1. Zn_3 cluster on the clean Ta-terminated θ-TaN(0001) surface, most stable flat-lying geometry: DFT-PBEsol minimum Zn–Zn distance within the cluster 2.84 Å, nearest-neighbor distance to a surface Ta atom 2.53 Å, cluster net charge from Bader analysis -0.56 e, m_s of the cluster (Hirshfeld, net) 0.0 μ_B, energy to detach the cluster from the support with its shape held frozen (positive if bound) 5.88 eV